Computed values

fluorinated bixbyite In2O3(111) at a bridging F coverage of 3.4 nm⁻², surface In atom (bonded to 5 O, and to O of the adsorbate; 1.5 Å below the adsorbate-free surface's top heavy atom) beside reacted acetylacetone (enol) (split into C5H7O2 (on In) and H (on O)), coverage 0.56 per nm² by PBEsol ΔSCF on r2SCAN+rVV10 geometries (remark: its lab check passed, but had no case like this; its calibration, in a metal, may not carry over; other products may be lower) → E_B(In 3d5/2) (adsorbate-free surface E_vac = 0, calibrated to one experimental line) 450.28 eV
amorphous InZnO_x (In/Zn = 5/1), In atom (neighbours O at 2.02, 2.07, 2.09 and 2.13 Å; nearest metal In at 3.20 Å; 3.0 Å from the defect) at interstitial H (charge +1; as a hydroxyl; nearest metals Zn at 2.4 Å, In at 2.7 Å, In at 2.8 Å, In at 3.0 Å and In at 3.5 Å) by HSE06 on r2SCAN geometries (remark: such values missed their lab check, which had only other elements; a learned potential made the glass) → nuclear quadrupole interaction constant C_Q(¹¹⁵In) 235 MHz, quadrupolar asymmetry parameter η_Q 0.78
pristine (110) surface of rutile GeO2, ordered monolayer of the phosphonic acid C18H39O3P (R-PO(OH)2 → RPO3H* + H*, R = octadecyl, H* on a surface anion), 3.74 molecules per nm², 2 per cell by rev-vdW-DF2 (remark: this kind of calculation missed its lab check; sensitive to the slab's thickness; such changes were mostly too negative; protons moved, so the layer isn't quite the equation's product) → ΔΦ (vacuum level shift, no band bending) -2.44 eV
hydrogenated amorphous silicon carbide (SiC:H) with 42% H (modelled as Si40C44H60), reaction Si-H + H2S → Si-SH + H2 of one molecule with one Si-H bond, at one 1.49 Å bond picked as typical, with the attacked Si bonded to 2 H and 2 C, and the leaving H to 1 Si by r2SCAN+rVV10 (remark: barely checked against measurements; the glass is a bond-switching model; probably about 0.2 eV too low, to judge by coupled cluster on molecules) → transition-state energy relative to the gas-phase molecule and pristine glass 2.40 eV, E_TS − E(lowest state of the molecule beside the bond) 2.10 eV
monoclinic HfO2(001)/amorphous SiO2 stack, O atom (bonded to 2 Si at 1.63 Å with an angle of 135°; 4.0 Å from the defect's centre; 4.5 Å into the amorphous SiO2 from the other interface) at interstitial H (charge +1; 6.7 Å into the amorphous SiO2 from the interface) in a stack by HSE06 ΔSCF (remark: atoms' shifts narrowly missed their lab check; one small model of the interface) → O 1s core-level shift relative to the same atom in the defect-free structure 0.78 eV
SiH2I2 adsorbate on the Si-terminated (011) surface of PtSi (axis setting b < a < c) precovered with 17.7 Pt atoms per nm², 1.58 nm² cell by rev-vdW-DF2 (remark: an adsorbed state may be short-lived; it may split as it lands) → q_Bader(ads) 0.38 e, ΔΦ_ads -0.66 eV, highest harmonic vibrational frequency of the adsorbate 2149 cm⁻¹
amorphous InZnO_x (In/Zn = 1/3), Zn atom (bonded to 4 O; 3.40 Å from the defect) at an O vacancy holding one H (charge -1; as H on metal; the missing O was bonded to 1 In and 3 Zn; nearest metals Zn at 1.5 Å, Zn at 1.9 Å, In at 2.2 Å, Zn at 2.7 Å and Zn at 2.9 Å) by HSE06 on r2SCAN geometries (remark: such values missed their lab check; a learned potential made the glass; it may ionize in a larger cell; metals trap two of the electrons, and in HSE06 such forms are almost never as stable as charge +1) → C_Q(⁶⁷Zn) -16.3 MHz
amorphous mixed oxide of indium, gallium and zinc in the atomic proportions 3:1:1, O atom (bonded to 2 In and 1 Zn; 2.79 Å from the defect) at an O vacancy holding two H (charge 0; as two H on metals; the missing O was bonded to 3 In and 1 Zn; nearest metals In at 2.1 Å, In at 2.1 Å, Zn at 2.3 Å, In at 2.5 Å and Zn at 2.9 Å) by r²SCAN (remark: not checked against measurements; a learned potential made the glass; with the core hole its sign may differ) → O 1s binding energy shift without final-state effects, relative to the O average in the defect-free film -0.01 eV, ΔE_B(O 1s, initial state) with respect to the same site in the defect-free cell -0.07 eV
W(110), with half a layer of O in threefold hollows (2×1), C atom (in C5MoO5; bonded to O and Mo; one of 5 alike) of reacted Mo(CO)6 (split into C5MoO5 (on O) and CO (on W)), coverage 0.88 per nm² by PBEsol ΔSCF on r2SCAN+rVV10 geometries (remark: its lab check passed, but had no case like this; other products may be lower) → C 1s BE (vs. E_F, one-point calibration to experiment) 286.11 eV
tetragonal moly disilicide (I4/mmm), (001) cleavage with O occupying interstitial sites on the fracture plane, C11b structure, 2.44 O per nm² or 1 per 4 primitive cells of the plane, neutral cell, cut between atomic planes 1.33 Å apart, with Si outermost on both sides by r²SCAN → cleavage stress σ at an opening of 0.25 Å (unrelaxed) 23.1 GPa, cleavage stress σ at an opening of 0.45 Å (unrelaxed) 29.2 GPa, cleavage stress σ at an opening of 0.56 Å (unrelaxed) 29.8 GPa, cleavage stress σ at an opening of 0.65 Å (unrelaxed) 29.5 GPa, cleavage stress σ at an opening of 0.9 Å (unrelaxed) 26.6 GPa, cleavage stress σ at an opening of 1.4 Å (unrelaxed) 14.7 GPa
amorphous ZrO2 layer between (001)-oriented TiN electrodes with an additional 5.2 oxygen atoms per square nanometre, Ti atom (bonded to 5 N at 1.92 to 2.14 Å; 2.2 Å from the defect's centre; 0.3 Å into the electrode from the electrode's outer plane) at an O vacancy (1.9 Å into the amorphous ZrO2 from the electrode's outer plane) in a stack by r²SCAN (remark: one small model of the interface; a lower structure may be missing) → titanium net charge from Bader partitioning of the ground-state density 1.86 e
Al–ligand bond scission in adsorbed Al(CH3CH(CH2)CH3)3Cl yielding surface-bound Al(CH3CH(CH2)CH3)2Cl and CH3CH(CH2)CH3 fragments on Al/Ru-terminated RuAl(110) by harmonic transition-state theory on RPBE//rev-vdW-DF2 (remark: a lower path, on which other bonds change too, may exist) → log₁₀ of the forward rate constant k_f (s⁻¹) at 200 °C 6.5, log₁₀ of the forward rate constant k_f (s⁻¹) at 300 °C 7.7, log₁₀ of the forward rate constant k_f (s⁻¹) at 400 °C 8.6, log10 k_b (s⁻¹ per site, unit coverages) at 300 °C -1.4
aqueous-phase Ge(OGeH3)2(GeH3)-GeH3, before any attack on the bond shown by the dash by B3LYP-D4/C-PCM → Ge–Ge distance to the leaving group 2.447 angstrom
adsorbed SiH2I2 on rutile TiO2(110) after chlorination to 2.6 terminal plus 2.6 bridging Cl per nm², coverage 0.87 per nm², intact by rev-vdW-DF2//r2SCAN+rVV10 (remark: not checked against measurements; depends on the slab's thickness) → adsorption energy, negative when adsorption is favourable -0.69 eV
In vacancy close to the interface between HfO2 and the In-terminated InAs(001) surface, 1.0 Å into the InAs from interface 2, the lower cation-terminated (001) face of InAs against HfO2, at a site bonded to 2 As + 2 O by HSE (remark: one site in one model) → M_tot (spin) for charge state -3 0.00 μB, minimum O-As distance across the vacancy (q = -3) 2.87 angstrom
BP (F-43m) at 6.25% Mg occupancy of the B site (2.7×10²¹ Mg atoms per cm³), periodic array of neutral dopants, at the undoped r2SCAN lattice, no spin-orbit coupling by r²SCAN (remark: not checked against measurements) → doping shift ΔE_v of the lowest-energy component of the split VB edge -1.122 eV, spectral weight of the lowest VBM-derived level 26 %, doping-induced shift of the second-lowest sublevel of the split valence band edge 0.538 eV, Bloch spectral weight of the second level of the split VBM in order of increasing energy 68 %
hafnium zirconate (Pc), Ta incorporated on the Hf sublattice, polar orthorhombic phase, Hf and Zr in alternate (001) planes, charge 0, spin 1/2, about C1 symmetry, nucleus: O with 1 Ta at 2.04 Å, 1 Zr at 2.14 Å and 1 Hf at 2.15 Å, 2.04 Å from the atom with the most spin by HSE → ¹⁷O isotropic hyperfine coupling constant 4.03 MHz, A_dip(¹⁷O) (A∥ = A_iso + 2A_dip) -3.79 MHz, ¹⁷O quadrupole coupling constant 2.68 MHz, electric field gradient asymmetry parameter 0.19, net spin within the atom's Voronoi cell 0.041 electrons, s-orbital spin population in the atom's PAW sphere -0.001 electrons
gaseous MoS2, name: molybdenum disulfide by binary-encounter-Bethe (BEB) theory on G0W0 levels//ωB97X-D3(BJ) (remark: not checked against measurements) → Maxwell-averaged electron ionisation rate coefficient ⟨σv⟩ at T_e = 2 eV 9e-16 m³/s, Maxwell-averaged electron ionisation rate coefficient ⟨σv⟩ at T_e = 3 eV 5.9e-15 m³/s, Maxwell-averaged electron ionisation rate coefficient ⟨σv⟩ at T_e = 5 eV 3.1e-14 m³/s, Maxwell-averaged electron ionisation rate coefficient ⟨σv⟩ at T_e = 10 eV 1.3e-13 m³/s
Na2Si2O5 (amorphous), one Ar atom by transition-state theory on r2SCAN+rVV10 (remark: not checked against measurements; a learned potential made the glass; uncertain by an order of magnitude or more; a real film may be far more permeable) → log10 of the permeation coefficient in mol/(m·s·Pa) (low-pressure limit, 25 °C, median of 5 cells) -42.1, log10 of the permeation coefficient in mol/(m·s·Pa) (low-pressure limit, 200 °C, median of 5 cells) -31.7, log10 of the permeation coefficient in mol/(m·s·Pa) (low-pressure limit, 400 °C, median of 5 cells) -26.4
amorphous mixed oxide of indium, gallium and zinc in the atomic proportions 5:1:6, O atom (bonded to 1 In and 3 Zn at 1.96 to 2.13 Å), defect-free, quenched sample 6 by r²SCAN (remark: such values missed their lab check; a learned potential made the glass) → ¹⁷O quadrupolar coupling constant C_Q 2.51 MHz, quadrupolar asymmetry parameter η_Q 0.72
the gas-phase dissociative ionization e⁻ + Fe(CO)3(thf) → Fe(CO)2(thf)⁺ + CO + 2 e⁻, thf: tetrahydrofuran by PBE0-D3(BJ)//ωB97X-D3(BJ) (remark: not checked against measurements) → 0 K thermochemical limit for the reaction 7.26 eV
cubic rhodium aluminide (Pm-3m), Ru diffusing by the vacancy mechanism, on Rh's site, paired with a vacancy of Rh, rich limits set by the pure elements or spontaneous vacancies, ignoring other compounds by RPBE on r2SCAN geometries (remark: the same calculation in r2SCAN missed its lab check; diffusion in real samples may be far faster) → diffusion activation energy at the equilibrium vacancy concentration under Rh-rich conditions 5.33 eV, diffusion activation energy at the equilibrium vacancy concentration under Al-rich conditions 3.75 eV
Ta2N (P-31m), interstitial B, most stable site, B takes a site of N and pushes that atom out, B next to 6 Ta, host N displaced off the lattice sites by r²SCAN (remark: rough, from a coarse k-mesh) → trace of the relaxation volume tensor 6.2 Å³
Si_Ru substitutional defect in amorphous Ru80P20, mean over sites by r²SCAN (remark: a learned potential made the glass) → Bader effective charge of Si, positive for electron loss 0.63 e, Bader atomic volume of Si 10.9 Å³, magnetic moment on Si 0 μB, d_NN of Si 2.43 angstrom
slab of Si(110) whose top-layer atoms are each capped with one H, etch step (*Si)(*SiH)2SiI + HI(g) → (*Si)(*SiH)SiI2 + *SiH2 (HI breaking the Si-Si chain bond), 1.25 nm² cell by HSE06-D3(BJ)//r2SCAN+rVV10 with a CCSD(T) cluster correction (remark: not checked against measurements) → initial-state adsorption energy E_ad (negative for binding) -0.23 eV, energy change on forming the product from the separated reactants 1.83 eV
N on O's site with added H near the interface of amorphous Al2O3 on β-Ga2O3(-201), 1.1 Å into the β-Ga2O3 from interface 1 by TASK (remark: one site in one model; shallow levels aren't counted; the passivant doesn't stay bonded at the defect; includes a wider rearrangement of the stack) → equilibrium charge state for E_F at E_V of β-Ga2O3 2 e, stable defect charge with Fermi energy at the conduction band bottom of β-Ga2O3 0.00 e
a shorted capacitor of wurtzite Ga0.67Sc0.33N (0001) between B-ended ZrB2(0001) electrodes, 8 cation planes thick, ordered alloy with zigzag chains of the rarer cation, AlB2-type ZrB2 strained to fit the film, abrupt single-domain model by r2SCAN+rVV10 (remark: not checked against measurements) → lower principal epitaxial strain of the electrode on the film (tensile positive) 4.4 %, maximum principal strain of the electrode matched to the film (tensile positive) 4.4 %
orthorhombic molybdenum mononitride (Pnma), Os incorporated on the N sublattice by PBEsol on r2SCAN geometries (remark: not checked against measurements; the perfect host can distort, which makes this less sure) → dissolution energy of Os with bulk Os and N2 as reference states 8.28 eV
clean wurtzite ZnO(10-10) slab, ordered monolayer of the thiol C6HF5S (R-SH → RS* + H*, R = pentafluorophenyl, H* on a surface anion), 2.39 molecules per nm², 2 per cell by r2SCAN+rVV10 on rev-vdW-DF2 geometries (remark: this kind of calculation missed its lab check; such changes were mostly too negative) → ΔΦ (vacuum level shift, no band bending) 0.30 eV
the reaction CHCHCHCC* → CCHCHCC* + H* on Ir(100) by rev-vdW-DF2 (remark: this method missed its lab check) → activation energy (E_a) relative to the adsorbed reactant state 1.18 eV
hexagonal molybdenum monophosphide (P-6m2), freestanding 3.02 nm thick membrane with (0001) surface orientation, made, 19 atomic layers, both faces Mo-terminated, with 5.5 H atoms/nm² adsorbed in an ordered layer on the top face by r²SCAN (remark: not checked against measurements) → [E(slab + n H) − E(slab) − (n/2) E(H2)]/n without ZPE -0.86 eV
the aqueous conversion of [Hg(CH2N5)(OH)(H2O)] (T-shaped, singlet, ligand bound by 1 ring N) to [Hg(CH2N5)(OH)] (linear, singlet, ligand bound by 1 ring N), balanced by liquid water; ligand, in any protonation state: 5-aminotetrazolate by r2SCAN-D4/SMD//B3LYP-D4 with no outer waters (remark: not checked against measurements) → standard Gibbs energy difference (products − reactants) at 25 °C -2.6 kJ mol⁻¹